BaTe3Zr (space group Pnma) | r²SCAN+rVV10 | ΔE for the lowest-energy site swap of two unlike atoms 3.15 eV
InTe3 (space group Cmcm) | r²SCAN+rVV10 | ΔE for the lowest-energy site swap of two unlike atoms 0.58 eV
O3Rb2Sn2 (space group R-3m) | r²SCAN+rVV10 | ΔE for the lowest-energy site swap of two unlike atoms 1.27 eV
Co4Fe3Ga (space group Im-3m), elements: metals | r²SCAN | ΔE for the lowest-energy site swap of two unlike atoms -0.28 eV
Al4C5Hf2 (space group R-3m) | r²SCAN | ΔE for the lowest-energy site swap of two unlike atoms 2.82 eV
Al2CuMn (space group P4/mmm) | r²SCAN | ΔE for the lowest-energy site swap of two unlike atoms 0.74 eV
AgCdGaSe3 (space group I-42d), elements: metals | HSE06 | ΔE for the lowest-energy site swap of two unlike atoms 0.23 eV
BiIn3Te2 (space group I4/mmm) | r²SCAN+rVV10 | ΔE for the lowest-energy site swap of two unlike atoms 0.05 eV
ordered ZnSiAs1.5P0.5 (space group C2) | r²SCAN+rVV10 | ΔE for the lowest-energy site swap of two unlike atoms 1.17 eV
AsSe2Y3 (space group Immm), elements: metals | r²SCAN | ΔE for the lowest-energy site swap of two unlike atoms 10.82 eV
AsFeS (space group P21/c), elements: metals | r²SCAN+rVV10 | ΔE for the lowest-energy site swap of two unlike atoms 4.18 eV
Co5Fe2Ni5 (space group Pmm2), elements: metals | r²SCAN | ΔE for the lowest-energy site swap of two unlike atoms -0.01 eV